formula; space group; system; theory; result
NaMnBO3; C2/c; -; r2SCAN+U shifted to the HSE06 gap; "index of refraction at 589 nm for light polarized 48° from the c-axis 1.70; RI at 589 nm (along b) 1.73; refractive index at 589 nm for light polarized at 37° to a 1.75"
BiK4O8Sc3; R-3m; -; r2SCAN; "hole eff. mass (ab plane) 1.2 m_0; hole effective mass along the c axis 10 m_0"
Cs3La2YTe6; C2/m; -; r2SCAN+rVV10; "n(Te 5s) per atom summed over filled states 1.7; band center ε_5s − E_VBM of occupied Te states -9.82 eV; n(Te 5p) per atom summed over filled states 4.8; band center ε_5p − E_VBM of occupied Te states -1.29 eV"
AgBr4CsSn; P2_1/m; -; r2SCAN+rVV10; "n(Cs 5p) per atom summed over filled states 6.0; band center ε_5p − E_VBM of occupied Cs states -7.09 eV; n(Ag 4d) per atom summed over filled states 9.9; band center ε_4d − E_VBM of occupied Ag states -2.20 eV; n(Sn 5s) per atom summed over filled states 1.9; band center ε_5s − E_VBM of occupied Sn states -4.97 eV"
BaBr2F2Pb; P4mm; -; r2SCAN; "shortest Pb–F bond length 2.59 Å; shortest Ba–F bond length 2.64 Å; shortest Pb–Br bond length 3.28 Å; shortest Ba–Br bond length 3.34 Å"
Fe4Ni15Sn; P4/mmm; 119Sn Mössbauer parameters; r2SCAN; "Sn isomer shift relative to CaSnO3 or SnO2 1.39 mm/s; nuclear quadrupole splitting of Sn -0.24 mm/s; principal EFG component V_zz at the Sn site 2.89 ×10²¹ V/m²; Sn quadrupolar asymmetry parameter η_Q 0.00"
TaIr2; I41/amd; -; r2SCAN; enthalpy of formation -0.7 eV atom⁻¹
FeHfSi; Pnma; -; r2SCAN; "D(E_F) with spin-orbit interaction 0.21 per eV per atom; E_coh with spin-orbit coupling 5.78 eV atom⁻¹"